Simulation summary

crystal  case  functional  remark  result
amorphous In-Zn-O with In:Zn = 1:2  O atom (neighbours Zn at 1.94 Å (which has 4 O), Zn at 1.95 Å (4 O), Zn at 1.96 Å (4 O), In at 2.12 Å (6 O)), defect-free, quenched sample 1, 1 eV broadening, energy scale calibrated to ZnO's measured peak  r²SCAN with a full core hole  not checked against measurements; a learned potential made the glass  O K-edge absorption cross section at the 1st of 3 peaks 0.93 Mb; oxygen K-edge photoabsorption cross section at peak 2 of 3 0.90 Mb; photoabsorption cross-section σ at the 3rd of 3 O K-edge peaks 0.49 Mb
low-density amorphous InGaZnO₄ (5.53 g/cm³)  O atom (neighbours Ga at 1.84 Å (which has 5 O), Zn at 1.95 Å (4 O), Zn at 1.98 Å (4 O), Zn at 2.28 Å (4 O)), defect-free, quenched sample 5, rearranged to a lower form, 1 eV broadening, energy scale calibrated to ZnO's measured peak  r²SCAN with a full core hole  not checked against measurements; a learned potential made the glass  O K-edge absorption cross section at the 1st of 2 peaks 1.23 Mb; oxygen K-edge photoabsorption cross section at peak 2 of 2 1.03 Mb